First-principles data

According to LAK on r²SCAN geometries, an O atom (bonded to 4 In; 3.26 Å from the defect) at interstitial H (charge -1; as H on metal; nearest metals In at 1.7 Å, Zn at 2.8 Å, In at 3.1 Å, Ga at 3.2 Å and Ga at 3.2 Å) in amorphous In-Ga-Zn oxide (In:Ga:Zn = 3:2:1) (remark: such values missed their lab check; a learned potential made the glass; usually not the lowest form at this charge) has a ¹⁷O C_Q of 1.38 MHz.

At the LAK on r²SCAN geometries level, an O atom (bonded to 1 In and 2 Zn at 1.93 to 2.12 Å) in non-crystalline InGaZnO4 (pristine, quenched model 3) (remark: such values missed their lab check; a learned potential made the glass) shows a ¹⁷O C_Q of 4.05 MHz.

At the r²SCAN with semicore states level, an O atom (bonded to 2 In and 2 Zn at 1.94 to 2.36 Å) in amorphous In-Zn-O with In:Zn = 1:1 (pristine, quenched model 4) (remark: such values missed their lab check; a learned potential made the glass) shows a ¹⁷O C_Q of -1.64 MHz.

At the HSE06 on r²SCAN geometries level, an O atom (of a hydroxyl; neighbours Ga at 2.06 Å (which has 5 O), Zn at 2.07 Å (4 O), In at 2.36 Å (5 O); H at 0.976 Å; 0.98 Å from the defect) at an O vacancy holding two H (charge +2; as one H on metal and a hydroxyl; the missing O was bonded to 1 In, 1 Ga and 1 Zn; nearest metals Ga at 2.1 Å, Zn at 2.5 Å, In at 2.7 Å, Zn at 3.3 Å and Ga at 3.5 Å) in amorphous In-Ga-Zn oxide (In:Ga:Zn = 1:3:6) (remark: such values missed their lab check; a learned potential made the glass) shows a ¹⁷O C_Q of -5.59 MHz and a quadrupolar asymmetry parameter ηQ of 0.55.

According to LAK on r²SCAN geometries, an O atom (bonded to 2 In and 1 Zn; 3.83 Å from the defect) at interstitial H (charge -1; as H on metal; nearest metals Zn at 1.7 Å, Zn at 1.7 Å, In at 2.7 Å, In at 3.2 Å and Zn at 3.4 Å) in amorphous phase of In-Ga-Zn-O with 2:1:2 cation stoichiometry (remark: such values missed their lab check; a learned potential made the glass; usually not the lowest form at this charge; the sign means little, as η is near 1) has a ¹⁷O C_Q of -3.50 MHz.

According to r²SCAN, an O atom (bonded to 2 In and 1 Zn; 2.77 Å from the defect) at an O vacancy holding one H (charge +1; as H on metal; the missing O was bonded to 2 In and 1 Ga; nearest metals In at 2.1 Å, In at 2.4 Å, Zn at 2.6 Å, Ga at 2.7 Å and Zn at 3.1 Å) in amorphous In-Ga-Zn oxide (In:Ga:Zn = 2:1:1) (remark: such values missed their lab check; a learned potential made the glass) has a ¹⁷O C_Q of 4.81 MHz and a quadrupolar asymmetry parameter ηQ of 0.46.

At the LAK on r²SCAN geometries level, an O atom (bonded to 2 In and 2 Zn; 3.40 Å from the defect) at an O vacancy (charge 0; the missing O was bonded to 2 In and 1 Ga; nearest metals In at 1.7 Å, In at 2.3 Å, Ga at 2.4 Å, Ga at 3.1 Å and Zn at 3.5 Å) in amorphous phase of In-Ga-Zn-O with 3:1:2 cation stoichiometry (remark: such values missed their lab check; a learned potential made the glass; it may ionize in a larger cell; the sign means little, as η is near 1) shows a ¹⁷O C_Q of -1.95 MHz.

According to HSE06 on r²SCAN geometries, an O atom (bonded to 1 Ga and 3 Zn; to 1 Ga and 2 Zn without the defect; 3.13 Å from the defect) at an O vacancy (charge 0; the missing O was bonded to 2 Ga and 2 Zn; nearest metals Ga at 1.6 Å, Ga at 1.7 Å, Zn at 2.6 Å, Zn at 2.8 Å and Zn at 3.3 Å) in amorphous Ga-Zn-O with Ga:Zn = 1:2 (remark: such values missed their lab check; a learned potential made the glass; includes a lasting rearrangement of the glass) has a ¹⁷O C_Q of -1.83 MHz.

At the LAK on r²SCAN geometries level, an O atom (bonded to 3 In; 3.11 Å from the defect) at an O vacancy holding two H (charge +2; as one H on metal and a hydroxyl; the missing O was bonded to 3 In and 1 Zn; nearest metals In at 1.9 Å, In at 2.3 Å, Zn at 2.6 Å, In at 2.8 Å and In at 3.4 Å) in amorphous In-Ga-Zn oxide (In:Ga:Zn = 10:1:1) (remark: such values missed their lab check; a learned potential made the glass) shows a ¹⁷O C_Q of -3.46 MHz.

At the r²SCAN level, an O atom (bonded to 1 In and 2 Ga; 2.17 Å from the defect) at an O vacancy (charge +2; the missing O was bonded to 4 Ga; nearest metals Ga at 2.2 Å, Ga at 2.2 Å, Ga at 2.5 Å, Ga at 2.7 Å and Ga at 3.5 Å) in amorphous In-Ga-O with In:Ga = 1:5 (remark: such values missed their lab check; a learned potential made the glass) shows a ¹⁷O C_Q of 6.50 MHz and a quadrupolar asymmetry parameter ηQ of 0.35.

According to r²SCAN, an O atom (bonded to 3 In and 1 Zn at 2.00 to 2.19 Å) in amorphous phase of In-Ga-Zn-O with 2:2:1 cation stoichiometry (pristine, quenched model 3) (remark: such values missed their lab check; a learned potential made the glass) has a ¹⁷O C_Q of 1.34 MHz and a quadrupolar asymmetry parameter ηQ of 0.61.

According to LAK on r²SCAN geometries, an O atom (bonded to 2 In and 1 Ga at 1.84 to 2.14 Å) in amorphous In-Ga-Zn oxide (In:Ga:Zn = 3:1:1) (defect-free, quenched sample 1) (remark: such values missed their lab check; a learned potential made the glass) has a ¹⁷O C_Q of 4.43 MHz.

According to LAK on r²SCAN geometries, an O atom (bonded to 1 In, 1 Ga and 1 Zn; 3.50 Å from the defect) at an O vacancy (charge +2; the missing O was bonded to 3 In; nearest metals In at 2.3 Å, In at 2.5 Å, In at 2.7 Å, Ga at 3.3 Å and Ga at 3.9 Å) in amorphous phase of In-Ga-Zn-O with 1:2:1 cation stoichiometry (remark: such values missed their lab check; a learned potential made the glass) has a ¹⁷O C_Q of 4.34 MHz.

At the LAK on r²SCAN geometries level, an O atom (bonded to 2 In, 1 Ga and 1 Zn; 3.92 Å from the defect) at interstitial H (charge -1; as H on metal; nearest metals Zn at 1.7 Å, Zn at 1.7 Å, In at 2.8 Å, Ga at 3.0 Å and Zn at 3.4 Å) in amorphous In-Ga-Zn oxide (In:Ga:Zn = 1:1:4) (remark: such values missed their lab check; a learned potential made the glass; usually not the lowest form at this charge) shows a ¹⁷O C_Q of 3.84 MHz.

According to HSE06 on r²SCAN geometries, an O atom (bonded to 2 In and 1 Zn; 2.55 Å from the defect) at an O vacancy (charge +2; the missing O was bonded to 1 In, 1 Ga and 1 Zn; nearest metals In at 2.2 Å, Ga at 2.5 Å, Zn at 2.7 Å, Zn at 3.0 Å and Ga at 3.8 Å) in amorphous phase of In-Ga-Zn-O with 1:3:2 cation stoichiometry (remark: such values missed their lab check; a learned potential made the glass; includes a lasting rearrangement of the glass) has a ¹⁷O C_Q of 6.26 MHz.

According to LAK on r²SCAN geometries, an O atom (bonded to 3 Zn; to 5 Zn without the defect; 2.96 Å from the defect) at interstitial H (charge +1; as a hydroxyl; nearest metals Zn at 2.4 Å, Zn at 2.5 Å, Zn at 2.6 Å, In at 2.7 Å and Zn at 2.8 Å) in amorphous In-Zn-O with In:Zn = 1:3 (remark: such values missed their lab check; a learned potential made the glass; includes a lasting rearrangement of the glass) has a ¹⁷O C_Q of -4.38 MHz.

At the LAK on r²SCAN geometries level, an O atom (bonded to 2 In and 1 Zn at 1.91 to 2.12 Å) in amorphous phase of In-Ga-Zn-O with 5:1:6 cation stoichiometry (pristine, quenched model 1) (remark: such values missed their lab check; a learned potential made the glass) shows a ¹⁷O C_Q of 1.91 MHz.

According to LAK on r²SCAN geometries, an O atom (bonded to 2 In and 1 Ga; to 2 In and 2 Ga without the defect; 3.64 Å from the defect) at an O vacancy (charge 0; the missing O was bonded to 2 In and 1 Ga; nearest metals Ga at 1.6 Å, In at 1.9 Å, In at 2.4 Å, Ga at 3.0 Å and Ga at 3.4 Å) in amorphous In-Ga-O with In:Ga = 1:2 (remark: such values missed their lab check; a learned potential made the glass) has a ¹⁷O C_Q of 4.91 MHz.

At the HSE06 on r²SCAN geometries level, an O atom (bonded to 3 In; 3.99 Å from the defect) at an O vacancy holding two H (charge 0; as two H on metals; the missing O was bonded to 3 In; nearest metals In at 2.0 Å, In at 2.1 Å, In at 2.3 Å, In at 2.8 Å and In at 3.3 Å) in amorphous In-Zn-O with In:Zn = 5:1 (remark: such values missed their lab check; a learned potential made the glass) shows a ¹⁷O C_Q of 5.60 MHz.

According to r²SCAN, an O atom (bonded to 1 In and 3 Zn; 3.40 Å from the defect) at interstitial H (charge -1; as a hydroxyl; nearest metals Zn at 2.4 Å, Zn at 2.5 Å, In at 2.7 Å, Zn at 2.8 Å and Zn at 3.3 Å) in amorphous In-Ga-Zn oxide (In:Ga:Zn = 1:1:2) (remark: such values missed their lab check; a learned potential made the glass; metals trap two of the electrons, and in HSE06 such forms are almost never as stable as charge +1; includes a lasting rearrangement of the glass; the sign means little, as η is near 1) has a ¹⁷O C_Q of 1.90 MHz and a quadrupolar asymmetry parameter ηQ of 0.90.

According to r²SCAN, an O atom (bonded to 3 Ga; 2.67 Å from the defect) at an O vacancy holding one H (charge +1; as H on metal; the missing O was bonded to 4 Ga; nearest metals Ga at 1.8 Å, Ga at 2.1 Å, Ga at 2.2 Å, Ga at 2.3 Å and Ga at 3.4 Å) in non-crystalline Ga2O3 (remark: such values missed their lab check; a learned potential made the glass) has a ¹⁷O C_Q of 4.36 MHz and a quadrupolar asymmetry parameter ηQ of 0.54.

At the HSE06 on r²SCAN geometries level, an O atom (bonded to 3 In and 1 Zn; 3.95 Å from the defect) at interstitial H (charge +1; as a hydroxyl; nearest metals In at 2.6 Å, In at 2.6 Å, Zn at 2.7 Å, Zn at 2.8 Å and Zn at 3.0 Å) in amorphous In-Zn-O with In:Zn = 2:1 (remark: such values missed their lab check; a learned potential made the glass; includes a lasting rearrangement of the glass; the sign means little, as η is near 1) shows a ¹⁷O C_Q of 1.23 MHz.

According to HSE06 on r²SCAN geometries, an O atom (bonded to 2 In and 3 Zn; 3.31 Å from the defect) at an O vacancy (charge 0; the missing O was bonded to 1 In and 3 Zn; nearest metals Zn at 1.7 Å, Zn at 1.8 Å, Zn at 2.1 Å, In at 2.2 Å and Zn at 2.9 Å) in amorphous In-Zn-O with In:Zn = 1:5 (remark: such values missed their lab check; a learned potential made the glass; it may ionize in a larger cell; the sign means little, as η is near 1) has a ¹⁷O C_Q of -2.84 MHz.